amorphous Ga-Zn-O with Ga:Zn = 1:1, Zn atom (bonded to 4 O at 1.91 to 2.22 Å), defect-free, melt-quenched sample 8 by LAK on r²SCAN geometries (remark: such values missed their lab check; a learned potential made the glass) => C_Q(⁶⁷Zn) 26.5 MHz
isolated S atom on a free-standing pristine graphene sheet by rev-vdW-DF2 on r²SCAN+rVV10 geometries (remark: r2SCAN+rVV10 missed the one such barrier measured; bonds of the sheet break open; partly strain, at r2SCAN+rVV10's lattice constant) => energy of the membrane-crossing transition state relative to the separated atom and sheet 8.36 eV
CH3C(CH2)CH3 adsorbed on the Si-terminated Mo3Si(110) surface precovered with 14.8 Si atoms/nm², in-plane cell area 1.35 nm² by rev-vdW-DF2 (remark: this method missed its lab check on clean surfaces; the surface itself rearranges; the layer rearranges into a higher form than its reference, and a lower one may exist; an adsorbed state may be short-lived; the layer has a lower arrangement that the search missed; it binds differently on the clean surface) => adsorption energy penalty vs. the clean surface (positive = weaker binding) -0.97 eV
nitrided SiO2 on the (0001) and (000-1) faces of 4H-SiC, C atom (bonded to 1 O at 1.42 Å and 3 Si at 1.89 to 1.95 Å; 3.2 Å from the defect's centre; 0.8 Å into the 4H-SiC from the interface at the C face (000-1) of 4H-SiC) at interstitial H (charge +1; 0.2 Å into the amorphous SiO2 from the interface at the C face (000-1) of 4H-SiC) in a stack by HSE06 ΔSCF (remark: atoms' shifts narrowly missed their lab check; one small model of the interface) => C 1s CLS vs. the mean BE inside defect-free 4H-SiC 2.89 eV
ordered Mg0.5Zn0.5Se in P-4m2, Mn_Zn, ordered phase of the alloy, optimal growth conditions for incorporation, chemical potentials of -1.79 eV (Mn) and -1.46 eV (Zn) relative to their elemental references by r²SCAN+rVV10 with HSE06 band edges (remark: not checked against measurements) => formation energy in the 0 charge state with the Fermi level at the valence band maximum 0.05 eV, formation energy with the Fermi level at midgap 0.05 eV
ordered Hf0.5Zr0.5O2 in Pc, Ti_Hf-La_Zr pair, polar orthorhombic phase, Hf and Zr in alternate (001) planes, charge 0, spin 1/2, about C1 symmetry, nucleus: Ti with 7 O at 1.82 to 2.59 Å, part of the defect, 2.59 Å from the atom with the most spin by PBEsol on HSE06 geometries (remark: not checked against measurements; a lower, rearranged state exists) => ⁴⁷Ti QCC -23.9 MHz
amorphous GeSe2 network, one HF molecule, at one cell's bottleneck, in a ring of 13 Ge and 13 Se atoms, centred 2.9 Å from the nearest atom of the undisturbed glass, closest contact H to Se 2.40 Å by PBE0-D3(BJ) on r²SCAN+rVV10 geometries (remark: not checked against measurements; a learned potential made the glass) => overall permeation barrier along the optimal minimum-energy path (MEP) through the glass, referenced to the isolated gas species -0.13 eV, migration barrier from the lowest-energy site to the highest saddle point on the most favorable path through the glass 0.39 eV
Mo in Im-3m, Cl_Mo-N_i pair, 108 atoms in the defect-free supercell by r2SCAN meta-GGA => Cl–N separation in the most stable configuration found 2.41 Å
amorphous In-Ga-Zn oxide (In:Ga:Zn = 2:3:1), O atom (bonded to 4 Ga; 2.67 Å from the defect) at an O vacancy holding one H (charge +1; as H on metal; the missing O was bonded to 1 In, 2 Ga and 1 Zn; nearest metals Ga at 2.0 Å, Zn at 2.1 Å, In at 2.3 Å, Ga at 2.4 Å and Ga at 3.4 Å) by LAK on r²SCAN geometries (remark: such values missed their lab check; a learned potential made the glass; includes a lasting rearrangement of the glass) => ¹⁷O quadrupole coupling C_Q (eQV_zz/h) 4.63 MHz
palladium (100) surface, bare before adsorption, with 9.9 × 10¹⁴ Cl atoms/cm² adsorbed, removal of one surface atom as Pd(g), surface area of 1.21 nm² per cell by rev-vdW-DF2//r²SCAN+rVV10 (remark: not checked against measurements; an upper bound; its electronic state is in doubt; r2SCAN+rVV10's magnetism here may be an artefact) => ΔE_removal at the most favorable site found, with any ligands drawn from the surface 4.15 eV
cubic diamond (C), H_i-S_C pair, charge 0, spin 1/2, about Cs symmetry, nucleus: S with 1 H at 1.28 Å and 4 C at 1.71 to 1.78 Å, part of the defect and with the most spin by HSE06 hybrid DFT (remark: the isotropic part lacks core polarization) => ³³S Fermi contact hyperfine coupling 92.3 MHz, anisotropic ³³S hyperfine parameter b (A∥ = a + 2b) 26.1 MHz
exchange reaction RhCl3(g) + SiH2I2(g) → RhCl2I(g) + SiH2ClI(g) by transition-state theory with Eckart tunneling on PBE0-D3(BJ)//ωB97X-D3(BJ) (remark: not checked against measurements; a ground state's spin is unsure; needs a change of spin, so may be far slower; overstated, as the saddle lies below the reactants) => log10(k∞/cm³ molecule⁻¹ s⁻¹) at 100 °C on the singlet surface -9.7, log10(k∞/cm³ molecule⁻¹ s⁻¹) at 200 °C on the singlet surface -9.9, log10(k∞/cm³ molecule⁻¹ s⁻¹) at 300 °C on the singlet surface -10.7, log10(k∞/cm³ molecule⁻¹ s⁻¹) at 400 °C on the singlet surface -11.4
amorphous SiO2 surface model (OH coverage = 4.1 nm⁻²), band of the C-C stretch of CH3 bonded to C (mixed with the N-C stretch of CH2 bonded to C and N; the lower in wavenumber of 2 such; 2 modes per cell) at the reacting site after the step O-H* + O-Hf(NEtMe)3* → (O)2Hf(NEtMe)2* + HNEtMe (earlier: Hf(NEtMe)4 binds at O-H and loses NEtMe as HNEtMe), in-plane cell area of 1.5 nm² by r²SCAN+rVV10 (remark: such values missed their lab check in r2SCAN+rVV10; one small patch, and a learned potential made the glass; the product may have lower forms) => intensity-weighted centroid of the harmonic frequencies 901 cm^-1, ω_harm (D in place of H) 744 cm^-1
amorphous InGaZnO4 surface model (OH coverage = 6.9 nm⁻²), band of the W-F stretch of F bonded to W (mixed with the bend of OH bonded to two Zn; the lower in wavenumber of 2 such; one mode per cell) at the reacting site before the step O-H* + O-WF5* → (O)2WF4* + HF (earlier: WF6 binds at O-H and loses F as HF), in-plane cell area of 1.2 nm² by r²SCAN+rVV10 (remark: one small patch, and a learned potential made the glass) => average length of the stretching bonds 1.912 Å, Cartesian interatomic force constant along the bond 17.3 eV/Å², contribution of the assigned motion to the band 52 %
amorphous In-Ga oxide (In:Ga = 3:1), O atom (of a hydroxyl; neighbours In at 2.16 Å (which has 6 O), In at 2.24 Å (4 O); H at 0.973 Å; 0.97 Å from the defect) at interstitial H (charge -1; as a hydroxyl; nearest metals In at 2.5 Å, Ga at 2.7 Å, In at 2.8 Å, In at 2.8 Å and In at 3.1 Å) by r²SCAN ΔSCF (remark: a learned potential made the glass; metals trap two of the electrons, and in HSE06 such forms are almost never as stable as charge +1; without the cell's charged background, about 0.2 eV higher per unit of positive charge) => core-electron binding energy shift ΔCEBE of O 1s from the O mean in the defect-free film 0.74 eV
exchange reaction BBr2CH2CH3(g) + Zn(C2H5)2(g) → BBr(CH2CH3)2(g) + Zn(C2H5)Br(g) by transition-state theory with Eckart tunneling on PBE0-D3(BJ)//ωB97X-D3(BJ) (remark: not checked against measurements; overstated, as the saddle lies below the reactants) => log₁₀ of the second-order rate constant (cm³ molecule⁻¹ s⁻¹) in the infinite-pressure limit at 100 °C -16.3, log₁₀ of the second-order rate constant (cm³ molecule⁻¹ s⁻¹) in the infinite-pressure limit at 200 °C -16.3, log₁₀ of the second-order rate constant (cm³ molecule⁻¹ s⁻¹) in the infinite-pressure limit at 300 °C -16.3, log₁₀ of the second-order rate constant (cm³ molecule⁻¹ s⁻¹) in the infinite-pressure limit at 400 °C -16.2